Formula; Space group; Theory; Real part of the dielectric function at 633 nm; Absorptive part ε2 of the complex permittivity for 633 nm light
La8PdIn2; Immm; r²SCAN; -7.7; 21
ordered Hf0.5Zr0.5Zn; P4/mmm; r²SCAN; 8.2; 27
Ir4YCa; F-43m; r²SCAN; -17; 37
SnPt8La3; R3m; r²SCAN; 7.7; 26
TiNb2B2; P4/mbm; r²SCAN; 4.8; 27
La8SiP3Cl4; R-3m; r²SCAN+rVV10; -0.05; 3.4
Zr4C2AsS; P-6m2; r²SCAN; 2.2; 13
Al12NiSc4; Im-3m; r²SCAN; -0.38; 29